Calculated properties

In2GaN3 (P-3m1), at 15 GPa by GFN1-xTB (tight binding) => volume per atom 12 Å³ per atom
Sr2SnGe2 (P2/m) by PBEsol => calculated band gap 0.0 eV